| compound | space group | case | method | remark | result | experiment |
|---|---|---|---|---|---|---|
| Al4AgCo(11-20) | R-3m | 4.1-Å-thick slab | AM05 | doubtful: it includes the strain energy of another functional's geometry | surface energy 1.4 J/m² | - |
| ZnNiCo3La | P-6m2 | - | SCAN | - | net magnetic moment 0.7 μB per atom | - |
| SnGeSSe | R3m | neutral Se-on-Sn antisite, 28-atom cell, from the pure elements | WC | doubtful: it includes the strain energy of another functional's geometry | formation energy 2.0 eV | - |
| SnMg2SiN4(100) | I-4 | 9.4-Å-thick slab | PBE+D3 | - | ionization potential 5.3 eV | - |
| Ti4CN3(010) | C2/m | 4.5-Å-thick slab | PBEsol | - | surface energy 3.4 J/m² | - |
| TiO2(10-11) | P6222 | 3.9-Å-thick slab | LAK | - | ionization potential 7.8 eV | TiO2 (phase not stated): ionisation energy 7.3 eV |
| B2 AlRu | Pm-3m | neutral Al vacancy, 32 atoms per supercell | PBEsol | - | density of states within about 0.4 eV of the Fermi level 0.846 states/eV per atom | - |
| Al2AgNi(11-20) | R-3m | 7.0-Å-thick slab | PBEsol | - | surface energy 1.5 J/m² | - |
| Al6WTi | P4/mmm | Sc-for-Ti substitution, 1/4 substitution | PBE | - | density of states within about 0.4 eV of the Fermi level 0.357 states/eV per atom | - |
| In2GaSe4 | - | sheet | revPBE | doubtful | work function 3.9 eV | - |
| Be4Ca2As3P | P1 | Si-for-As substitution (site 2 of 3), 1/15 substitution | r2SCAN | - | lattice constant a 3.837 Å; lattice constant b 6.638 Å; lattice constant c 7.788 Å; mean distance from the doped site to its 4 nearest neighbours 2.276 Å; change in volume per atom -0.102 % | - |
| VNbTaCN2 | Pm | - | PBEsol | - | density 9.452 g/cm³; mean distance to the nearest neighbour 2.052 Å; lattice constant a 5.104 Å; lattice constant b 5.651 Å; lattice constant c 5.104 Å; β of the conventional cell 119.5 ° | - |
| Ti2TaNbSi4 | Pmmm | Ge-for-Si substitution (site 2 of 2), 1/16 substitution | r2SCAN | - | lattice constant a 3.571 Å; lattice constant b 4.533 Å; lattice constant c 7.511 Å; mean distance from the doped site to its 12 nearest neighbours 2.859 Å; change in volume per atom 0.616 % | - |
| TiBaS3 | Pm | neutral S vacancy (5-fold site), 30 atoms per supercell | PBE | - | mean outward shift of the defect site's first shell of neighbours 0.085 Å; largest shift of a host atom 0.373 Å | - |
| 2H-SnS2 | P-3m1 | ultrathin sheet, 2L | PBE0@PBE | - | calculated smallest direct gap 3.247 eV | bulk SnS2 (CdI2 type, P-3m1): smallest direct gap 2.88 eV (single crystal, forbidden direct transitions, optical absorption) |
| MoSSe | P3m1 | neutral Se vacancy (site 2 of 4), 36-atom cell, from the pure elements | PW91 | doubtful: it includes the strain energy of another functional's geometry | formation energy 2.2 eV | - |
| MoSnHfS6 | - | Ga-for-Sn substitution in a sheet, 1/4 substitution | r2SCAN | doubtful | largest spin moment on one atom 1.711 μB | - |
| Zn2CdMgS4(010) | Cm | 5.9-Å-thick slab | LDA | - | ionization potential 6.4 eV | - |
| Al5N2PAs2 | R3m | neutral Al vacancy (site 4 of 5), 30-atom cell, from the pure elements | PET-OMat-S (machine-learned potential) | - | formation energy 2.2 eV | - |
| Al4CuRh(100) | I422 | 6.0-Å-thick slab | PBE | - | surface energy 1.5 J/m² | - |
| MgTi2O4 | Cmcm | - | MACE-MPA-0 (machine-learned potential) | - | volume 10 Å³ per atom | - |
| W2SSe3 | P3m1 | neutral Se vacancy (site 1 of 3), 24-atom cell | r2SCAN+D3(BJ) | - | mean outward shift of the defect site's first shell of neighbours -0.076 Å; largest shift of a host atom 0.093 Å | - |
| NiPtFeMn | Pmm2 | Co-for-Pt substitution, 1/8 substitution | PBE | doubtful | density of states within about 0.4 eV of the Fermi level 0.985 states/eV per atom; spin polarisation near the Fermi level -1.04 %; net spin moment of the cell 1.13 μB; largest spin moment on one atom 3.443 μB | - |
| NiFe4 | C2/m | - | PBE | - | density of states within about 0.2 eV of the Fermi level 0.939 states/eV per atom; spin polarisation near the Fermi level -43.31 %; largest spin moment on one atom 2.547 μB | - |
| ordered In0.5Al0.5N | Cm | Zn-for-Al substitution (site 1 of 3), 1/9 substitution | PBE | - | lattice constant a 12.37 Å; lattice constant b 3.346 Å; lattice constant c 7.988 Å; mean distance from the doped site to its 4 nearest neighbours 2.075 Å; change in volume per atom 0.917 % | - |
| AlGa3As3Sb(010) | Cm | 4.1-Å-thick slab | HSE06@PBE | - | ionization potential 5.5 eV | - |
| ordered Mg0.5Cd0.5Se(11-20) | R3m | 10.8-Å-thick slab | r2SCAN | - | mean distance to the nearest neighbour 2.558 Å; distance between the film's outermost nuclei 9.008 Å; shortest distance between two atoms 2.502 Å | - |
| NbC | I4/mmm | neutral B interstitial, under +1.6% of biaxial strain in the (001) plane, 32-atom cell, C-rich | PBEsol | - | formation energy 2.5 eV | - |
| Mo2AlW3N6 | Cm | - | PET-OMat-S (machine-learned potential) | - | formation energy -0.4 eV per atom | - |
| hcp Os | - | substitutional Ru impurity, 1/36 substitution | PBE | - | substitution energy 0.0 eV | - |
| ordered In0.25Ga0.75Se | Cm | ultrathin sheet, 2L | PBE+D3(BJ) | doubtful | electron affinity 4.2 eV | - |
| WMo3S7Se | P3m1 | Re substituting for Mo (site 3 of 3), 11.1% Re | PBE+D3(BJ) | doubtful | net spin moment of the cell 0.120 μB; largest spin moment on one atom 0.068 μB | - |